DFT results

rhombohedral Ba6 N2 Se3 (R-3c, #167), temperature: 600, bands: hse06, carriers: holes, doping: 19 by perturbation theory (r2SCAN) -> optical dielectric constant (AMSET input) 5.8
cubic Cd1 Te2 (Pa-3, #205), temperature: 900, bands: hse06, carriers: electrons, doping: 19 by perturbation theory (r2SCAN) -> optical dielectric constant (AMSET input) 12.6
orthorhombic Ba1 Bi1 K1 O7 U1 (Imma, #74), temperature: 900, bands: hse06, carriers: electrons, doping: 19 by perturbation theory (r2SCAN) -> optical dielectric constant (AMSET input) 4.6
cubic Au1 Ba2 P1 (Fm-3m, #225), temperature: 600, bands: hse06, carriers: electrons, doping: 19 by perturbation theory (r2SCAN) -> optical dielectric constant (AMSET input) 14.7
orthorhombic As1 Cd1 Sb1 Zn1 (P212121, #19), temperature: 600, bands: hse06, carriers: holes, doping: 19 by perturbation theory (r2SCAN) -> optical dielectric constant (AMSET input) 19.8
monoclinic Si1 Te3 Tl2 (P21/c, #14), temperature: 600, bands: hse06, carriers: electrons, doping: 19 by perturbation theory (r2SCAN) -> optical dielectric constant (AMSET input) 12.1
monoclinic Ba2 C4 N2 Sr1 (P21/c, #14), temperature: 900, bands: hse06, carriers: electrons, doping: 19 by perturbation theory (r2SCAN) -> optical dielectric constant (AMSET input) 4.6
tetragonal P4 Ru1 (P41212, #92), temperature: 600, bands: hse06, carriers: holes, doping: 19 by perturbation theory (r2SCAN) -> optical dielectric constant (AMSET input) 15.6
orthorhombic Na1 Sb1 Sn1 Zn1 (P212121, #19), temperature: 600, bands: hse06, carriers: holes, doping: 19 by perturbation theory (r2SCAN) -> optical dielectric constant (AMSET input) 17.3
cubic Bi3 La1 Sr3 (P213, #198), temperature: 600, bands: hse06, carriers: electrons, doping: 19 by perturbation theory (r2SCAN) -> optical dielectric constant (AMSET input) 12.4
rhombohedral Pb4 S1 Se1 Te2 (R-3m, #166), temperature: 300, bands: hse06, carriers: electrons, doping: 19 by perturbation theory (r2SCAN) -> optical dielectric constant (AMSET input) 19.2
Na2MgSn (P63/mmc), temperature: 600, bands: hse06, carriers: holes, doping: 19 by perturbation theory (r2SCAN) -> optical dielectric constant (AMSET input) 14.9
MoO3 (Pc), temperature: 900, bands: hse06, carriers: electrons, doping: 19 by perturbation theory (r2SCAN) -> optical dielectric constant (AMSET input) 5.4
tetragonal Ag2 Te4 Ti1 Zn1 (I-42m, #121), temperature: 600, bands: hse06, carriers: holes, doping: 19 by perturbation theory (r2SCAN) -> optical dielectric constant (AMSET input) 10.6
tetragonal Au1 Bi8 Co9 Hf4 Sn2 Zr6 (P-4, #81), temperature: 900, bands: hse06, carriers: electrons, doping: 19 by perturbation theory (r2SCAN) -> optical dielectric constant (AMSET input) 19.0
rhombohedral In1 Sb1 Se2 Te1 (R3m, #160), temperature: 900, bands: hse06, carriers: holes, doping: 19 by perturbation theory (r2SCAN) -> optical dielectric constant (AMSET input) 15.3